1. Pt4GaSn [P4/mmm], neutral Sn-site vacancy, 24-atom cell, chemical potentials of the pure elements: DFT (PBEsol) defect formation enthalpy ΔH_f 4.20 eV
2. Pd5Al6 [C2/m], neutral Pd-site vacancy (site 1 of 3), Al-rich case, periodic cell with 33 atoms: DFT (PBEsol) defect formation enthalpy ΔH_f 0.48 eV
3. InGaPAs [R3m], neutral As vacancy (site 2 of 4), 48-atom cell, from the pure elements: TM (remark: doubtful: it includes the strain energy of another functional's geometry) defect formation enthalpy ΔH_f 2.06 eV
4. Cd3ZnS3Te [P1], neutral Zn-site vacancy (next to 4 S), 32-atom cell, chemical potentials of the pure elements: DFT (PBEsol) defect formation enthalpy ΔH_f 3.38 eV
5. LaYFe2CGe2 [Cm], neutral C-site vacancy, 28-atom cell, chemical potentials of the pure elements: DFT (PBEsol) defect formation enthalpy ΔH_f 2.37 eV
6. ordered W0.625Mo0.375 [Pmm2], neutral Mo-site vacancy (next to 2 Mo and 6 W), W-rich case, periodic cell with 32 atoms: hybrid DFT (HSE06) (remark: doubtful: it includes the strain energy of another functional's geometry) defect formation enthalpy ΔH_f 4.13 eV
7. MgPd3P [P-1], neutral Pd-on-P antisite, 30-atom cell, from the pure elements: optPBE-vdW (remark: doubtful: it includes the strain energy of another functional's geometry) defect formation enthalpy ΔH_f 1.52 eV
8. La3W2N6 [I4/mmm], neutral B interstitial, 33-atom cell, from the pure elements: MACE-MPA-0 (machine-learned potential) defect formation enthalpy ΔH_f 1.29 eV